{"formula": "missing arsenic atom near the interface of In0.5Al0.5As coherently grown on In0.5Ga0.5As(001)", "case": "d_int = 9.5 Å in In0.5Ga0.5As (interface #2), 1NN shell: 2 Ga, 2 In", "xc": "HSE06", "remark": "one site in one model", "net spin polarization N↑ − N↓ in charge state +2 [μ_B]": 1, "d_min(In–In) across the vacancy, q = +2 [angstrom]": 3.87, "maximum Hirshfeld spin moment on a single atom (In), charge state +2 [μ_B]": 0.24}
{"formula": "interstitial-type H defect near the boundary of non-crystalline ZrO2 on non-crystalline Al2O3", "case": "1.9 Å deep in the amorphous ZrO2 measured from interface #2, number of bonds: 1 to O for charge +1 e, 2 to Zr for charge -1 e", "xc": "HSE06", "remark": "one site in one model; the H stays a proton, with its electrons on the stack's own atoms", "net spin polarization N↑ − N↓ in charge state 0 [μ_B]": 1, "closest-neighbor bond length of the H atom, to O, charge state 0 [angstrom]": 0.979, "net atomic charge on the H atom from IAO population analysis, charge state 0 [e]": 0.38, "maximum Hirshfeld spin moment on a single atom (Zr), charge state 0 [μ_B]": 0.40}
{"formula": "substitutional Nb on the Pt site in freestanding 1T-PtS2 monolayer", "xc": "HSE06", "remark": "such sites, shapes and spins missed their lab check", "spin magnetic moment per supercell, charge state -1 [μ_B]": 2, "distance from Nb to the nearest S atom, charge state q = -1 [angstrom]": 2.33, "Q_B(Nb) at q = -1 [e]": 1.88}
{"formula": "an N vacancy with added 2 H near the interface of Si3N4 on the polar faces of GaN", "case": "6.0 Å into the GaN from interface 2, the N face, (000-1), of GaN against Si3N4", "xc": "HSE06", "remark": "one site in one model", "net spin polarization N↑ − N↓ in charge state +1 [μ_B]": 0.00}